| Formula | Case | Theory | Remark | Result |
|---|---|---|---|---|
| wurtzite CoO(0001) with 5.7 bridging OH per nm² (a model of cobalt's native oxide) | reaction HfCp(NMe2)3 → Hf(C5H5)(NMe2)2* + NMe2* (HfCp(NMe2)3 = (cyclopentadienyl)tris(dimethylamido)hafnium), 1.40 nm² cell, gas at 10 Pa | transition-state theory on rev-vdW-DF2//r²SCAN+rVV10 | this method missed its lab check on sticking probabilities; a lower path may exist; includes a rearrangement of the surface; this method nearly closes the oxide's gap; with estimated vibrations | log10 of the rate constant of the reaction from the adsorbed state in s⁻¹ (250 °C) 10.0 |
| bare WC(0001), ending in W | MoF6 adsorbed, 0.88 nm² cell | transition-state theory on r²SCAN+rVV10 | not checked against measurements | Arrhenius activation energy of molecular desorption (250 °C) 2.68 eV; log10 of the prefactor of molecular desorption in s⁻¹ (250 °C) 15.8; log10 of the rate constant of molecular desorption in s⁻¹ (150 °C) -16.1; log10 of the rate constant of molecular desorption in s⁻¹ (250 °C) -10.0; log10 of the rate constant of molecular desorption in s⁻¹ (350 °C) -5.9; log10 of the rate constant of molecular desorption in s⁻¹ (450 °C) -2.9 |
| bare Cu(111) surface | bis(ethylcyclopentadienyl)ruthenium adsorbed on a full inhibitor layer of p-toluidine (bound by toluidine → C7H8N* + ½ H2; 4.0 per nm²), A = 1.48 nm² per cell | transition-state theory on rev-vdW-DF2//r²SCAN+rVV10 | not checked against measurements; with estimated vibrations | log10 of the rate constant of molecular desorption in s⁻¹ (150 °C) 12.9 |
| Cu$_{2}$O(100) model of the Cu native oxide, with 5.6 bridging OH sites per nm² | reaction Ru(cymene)(chd) → C16H21Ru* + H* (by C-H scission, and then H2O leaves to the gas, taking the surface's OH with it; Ru(cymene)(chd) = (1,3-cyclohexadiene)(p-cymene)ruthenium), A = 1.43 nm² per cell | r²SCAN+rVV10 | - | length of the new H-O bond in the product 1.01 Å; length of the new C-Cu bond in the product 1.89 Å |
| θ-TaN(0001) slab with a complete layer of NH sitting where the next N atoms would be | reaction N-H* + MoF6 → N-MoF5* + HF, A = 0.89 nm² per cell | r²SCAN+rVV10 | this method missed its lab check on barriers; includes a rearrangement of the surface; its electronic state is in doubt | activation barrier (from the adsorbed state) 1.60 eV |
| bare W(110) surface | reaction Hf(MeCp)2Me2 → C14H19Hf* + H* (by C-H scission; Hf(MeCp)2Me2 = dimethylbis(methylcyclopentadienyl)hafnium) at a full inhibitor layer of aniline (bound by aniline → C6H6N* + ½ H2; 2.7 per nm²), less one molecule per cell,, 1.48 nm² supercell, gas pressure 10 Pa | transition-state theory on rev-vdW-DF2//r²SCAN+rVV10 | not checked against measurements; with estimated vibrations | Arrhenius activation energy of the reaction from the adsorbed state (250 °C) 0.18 eV; log10 of the rate constant of the reaction from the adsorbed state in s⁻¹ (250 °C) 9.6; log10 of the reverse rate constant in s⁻¹ (250 °C) 3.9; log10 of the reaction probability per collision (250 °C) -0.3 |
| OH-terminated amorphous SiO$_{2}$ (4.1 OH nm⁻²) | (tert-butylimido)tris(dimethylamido)tantalum adsorbed on a full inhibitor layer of (dimethylamino)trimethylsilane (bound by SiMe3(NMe2) + H* → SiC3H9* + C2H7N; 2.8 per nm²), A = 1.45 nm² per cell | HSE06-D3(BJ)//r²SCAN+rVV10 | not checked against measurements; one patch of a glass that a learned potential made; the slab has a lower form | molecular adsorption energy (negative if bound) -0.76 eV |
| hydroxylated monoclinic HfO2(-111), with 2.3 terminal OH and 2.3 bridging OH per nm² | reaction [C6H5N]H* + Hf(NMe2)4 → [C6H5N]Hf(NMe2)3* + HNMe2 (Hf(NMe2)4 = tetrakis(dimethylamido)hafnium) at a full inhibitor layer of aniline (bound by aniline + OH* → C6H6N* + H2O; 4.6 per nm²), less one molecule per cell,, 1.31 nm² cell | optB88-vdW//r²SCAN+rVV10 | not checked against measurements; from a constrained structure, not a true saddle | transition-state energy (relative to the separated reactants) 3.24 eV; activation barrier (from the adsorbed state) 4.19 eV |
| amorphous Si$_{3}$N$_{4}$, surface groups: 4.3 NH$_{2}$/nm² + 4.3 NH/nm² | MoO2Cl2 adsorbed on a full inhibitor layer of octylphosphonic acid (bound by OctPO3H2 + NH2* → PC8H18O3* + NH3; 4.3 per nm²), A = 1.16 nm² per cell | rev-vdW-DF2//r²SCAN+rVV10 | not checked against measurements; one patch of a glass that a learned potential made; the slab has a lower form | molecular adsorption energy (negative if bound) -0.28 eV |
| H/Si(100)-(2×1) at one H per dimer atom | reaction Ru(acac)2(CO)2 → RuC12H14O6* (in which the surface's Si-Si bond parts; Ru(acac)2(CO)2 = bis(acetylacetonato)dicarbonylruthenium), A = 2.36 nm² per cell | HSE06-D3(BJ)//r²SCAN+rVV10 | not checked against measurements | reaction energy (from the separated reactants to the adsorbed products) -0.21 eV |
| Mo(110) surface covered by half a monolayer of oxygen on triply coordinated sites in a (2×1) pattern | reaction [C4H9S]* + Ru(tmm)(CO)3 → [C4H9S]Ru(tmm)(CO)2* + CO (Ru(tmm)(CO)3 = tricarbonyl(trimethylenemethane)ruthenium) at a full inhibitor layer of butanethiol (bound by BuSH → C4H9S* + ½ H2; 5.0 per nm²), less one molecule per cell,, A = 1.82 nm² per cell | optB88-vdW//r²SCAN+rVV10 | not checked against measurements; a higher saddle may lie on the way; an unconfirmed saddle; the reference layer relaxed to a lower form | transition-state energy (relative to the separated reactants) 1.53 eV; activation barrier (from the adsorbed state) 2.15 eV |
| clean TiN(100) surface | reaction [C4H9S]* + GaMe3 → Me* + [C4H9S]GaMe2 (GaMe3 = trimethylgallium) at a full inhibitor layer of butanethiol (bound by BuSH → C4H9S* + ½ H2; 5.6 per nm²), A = 1.78 nm² per cell | rev-vdW-DF2//r²SCAN+rVV10 | not checked against measurements; from a constrained structure, not a true saddle; the products lie above the transition state; the reference layer relaxed to a lower form; the top may be a constrained point on the way into the layer | transition-state energy (relative to the separated reactants) 1.77 eV |